B2 Zr1 (P-3m1), scandium substitutional on zirconium (ScZr), site fraction 1/18 | r2SCAN+D3(BJ)-ATM | energy of substitution 0.1 eV
C3 Hf1 Nb2 W1 (R3m), molybdenum substitutional on niobium (MoNb) (3-fold site), site fraction 1/14 | MS0 (remark: doubtful: it includes the strain energy of another functional's geometry) | energy of substitution 0.5 eV
Hf1 S2 Se2 Sn1 (C2), chlorine substitutional on sulfur (ClS) (3-fold site), site fraction 1/8 | N12 (remark: doubtful: it includes the strain energy of another functional's geometry) | energy of substitution -0.9 eV
Pt1 S6 Se2 Sn3 (P3m1), antimony substitutional on selenium (SbSe) (next to 3 Pt), site fraction 1/6 | optB86b-vdW (remark: doubtful: it includes the strain energy of another functional's geometry) | energy of substitution 0.8 eV
Mo1 S3 Se1 Ta1 (Cm), iodine substitutional on sulfur (IS) (site 1 of 3), site fraction 1/18 | r2SCAN+D3(BJ) | energy of substitution 0.8 eV
B2 RuSi, scandium substitutional on ruthenium (ScRu), site fraction 1/16 | r2SCAN-L (remark: doubtful: it includes the strain energy of another functional's geometry) | energy of substitution 1.9 eV
mullite-type Bi2Al4O9, titanium substitutional on bismuth (TiBi), site fraction 1/4 | r2SCAN meta-GGA | energy of substitution -3.0 eV
Ge1 Hf4 Si1 (P4/mcc), vanadium substitutional on hafnium, site fraction 1/16 | optPBE-vdW (remark: doubtful: it includes the strain energy of another functional's geometry) | energy of substitution 1.0 eV
Si5 Sn3 (Pm), bismuth substitutional on tin (BiSn) (site 1 of 3), site fraction 1/12 | DFT-LDA (remark: doubtful: it includes the strain energy of another functional's geometry) | energy of substitution 1.0 eV
8H-ZnS, niobium substitutional on zinc (NbZn) (site 2 of 4), site fraction 1/24 | DFT (PBEsol) (remark: doubtful) | energy of substitution 2.7 eV
skutterudite RhAs3, iron substitutional on rhodium (FeRh), site fraction 1/8 | HSE06 hybrid DFT (remark: doubtful: it includes the strain energy of another functional's geometry) | energy of substitution 2.6 eV
θ-TaN, sodium substitutional on tantalum (NaTa), site fraction 1/18 | r2SCAN+SOC | energy of substitution 3.9 eV
Cr5 V3 (Im-3m), cobalt substitutional on chromium (Co_{Cr}) (next to 8 Cr), site fraction 1/20 | HSE06 hybrid DFT | energy of substitution 0.1 eV
A15 V3Al, ruthenium substitutional on aluminum (Ru_{Al}), site fraction 1/8 | r2SCAN+rVV10 (remark: doubtful: it includes the strain energy of another functional's geometry) | energy of substitution -0.7 eV
LiScTi2O6 (Pmc21), Mg substituting for Li, 1 in 4 | HSE06 hybrid DFT (remark: doubtful: it includes the strain energy of another functional's geometry) | energy of substitution 0.7 eV
Sc3 Zr1 (P-6m2), sodium substitutional on zirconium (NaZr), site fraction 1/9 | HSE06 hybrid DFT (remark: doubtful: it includes the strain energy of another functional's geometry) | energy of substitution 1.5 eV
Li2MgMnF6 (R3), Cd substituting for Li (site 1 of 2), 1 in 8 | r2SCAN meta-GGA (remark: doubtful) | energy of substitution 5.1 eV
Ni8AgCu4Sn3 (Pmmm), Mn substituting for Ni (next to 2 Ag, 4 Cu, 4 Ni and 2 Sn), 1 in 16 | PET-OMat-S (machine-learned potential) | energy of substitution 0.3 eV
Mn1 Nb6 Rh1 (Pm-3), gold substitutional on rhodium (AuRh), site fraction 1/4 | DFT (PBEsol) | energy of substitution 0.5 eV
PtPdCu6 (P4/mmm), Ni substituting for Pd, 1 in 4 | r2SCAN meta-GGA | energy of substitution 0.7 eV
Rh4SiP (R-3m), Sb substituting for P, 1 in 4 | PET-OMat-S (machine-learned potential) | energy of substitution 2.0 eV
chalcopyrite AgInS2 (I-42d), Al substituting for In, 1 in 8 | r2SCAN meta-GGA | energy of substitution -1.3 eV
Ca1 Cu1 La1 S1 Se2 (Cmcm), scandium substitutional on calcium (ScCa), site fraction 1/6 | PET-MAD-S 1.6 (machine-learned potential) | energy of substitution 1.3 eV
Hf2PdSi2 (C2/m), Al substituting for Si (next to 5 Hf, 3 Pd and 1 Si), 1 in 12 | HSE06 hybrid DFT (remark: doubtful: it includes the strain energy of another functional's geometry) | energy of substitution 0.6 eV